Calculated properties

Au2V [Cmcm, #63], under biaxial strain of +3.6% in the (010) plane, other dimensions fixed; r2SCAN meta-GGA; computed band gap 0.0 eV
HfTaW2Si4 [Pmmm]; HSE06 hybrid DFT; computed band gap 0.0 eV
CB4Cl6O [R3m], at 2 GPa; MN12-SX; computed band gap 5.4 eV
GaPt2Sc3 [Immm, #71], (010) in-plane biaxial strain of -0.5%; r2SCAN meta-GGA; computed band gap 0.0 eV
SnMg2Si2O8 [C2/m, #12], constrained to the Mg2SnGe2O8 lattice; GW (G₀W₀@r2SCAN); computed band gap 5.7 eV
TiZrSc6 [Pmm2, #25]; HSE06 hybrid DFT; computed band gap 0.0 eV
CaZrSeO6 [P312], +0.8% biaxial strain in the (11-20) plane; SCAN+rVV10; computed band gap 2.6 eV
V2WCN2 [Fmmm, #69], constrained to the CrV2CN2 lattice; rev-vdW-DF2; computed band gap 0.0 eV